DFT results

Al$_{2}$NiLi [Fm-3m, no. 225], at the lattice parameters of LiPtAl$_{2}$
functional: DFT (PBEsol)
net magnetic moment μ: 0.00 Bohr magnetons per atom

ScCuSiTe$_{4}$ [I-4, no. 82]
functional: DFT (r2SCAN)
direction-averaged hole mass m$_{h}$ (harmonic mean): 1.427 m_0